Computed values

| compound | symmetry | theory | density of states within about 0.2 eV of the Fermi energy [states/eV per atom] |
|---|---|---|---|
| Lu3TlC | Pm-3m, no. 221 | rSCAN | 0.080 |